Within r2SCAN meta-GGA, layered hexagonal (held flat) AlN with Lu on 33.3% of the cation sites (clamped to the wurtzite phase's (0001) plane at +3% biaxial strain, one quasi-random Al32Lu16N48 cell) (remark: not checked against measurements) is found to have an energy relative to the wz film of 164.3 meV per formula unit.